Within DFT-LDA, I substituting for Te in CdHg3Se3Te (space group R3m) (1 in 4) is found to have a computed E_LUMO − E_HOMO of 0.000 eV. Within DFT-LDA, a Ga-for-Sn substitution (GaSn) in Cu2Sn (space group #129) (1 in 8) (remark: doubtful: it includes the strain energy of another functional's geometry) is found to have a ΔE_sub of 0.03 eV. A neutral Nb-on-Mo antisite in NbMo2Si6 (space group C222) (36-atom cell) was studied in GGA-PBEsol, where its density of states within about 0.4 eV of the Fermi energy equals 0.288 states/eV per atom. Within r2SCAN meta-GGA, a neutral missing Ga atom (VGa) (site 1 of 3) in Ca2Cu3ZnGa4 (space group #115) (30-atom cell) is found to have an avg. 1NN radial relaxation around the defect (+ outward, − inward) of -0.092 Å and a max. displacement of host atoms of 0.253 Å. FeCo2Pt3Ni2 (space group P4mm) was studied in SOGGA (remark: doubtful: it includes the strain energy of another functional's geometry), where its E_f equals -0.03 eV/atom. Within HSE06 hybrid DFT, the neutral H interstitial (H_i) in BeCdHg6Se8 (space group #111) (32-atom cell, from the pure elements) (remark: doubtful: it includes the strain energy of another functional's geometry) is found to have an energy of formation of 1.46 eV. Sn3Si5 (space group #156) was studied in LAK (remark: doubtful), where its density of states within about 0.4 eV of the Fermi energy equals 0.145 states/eV per atom. The (11-20) surface of RbKZn2P2 (space group P-3m1) (10.1 Å film) was studied in HSE06 hybrid DFT, where its IP equals 4.10 eV.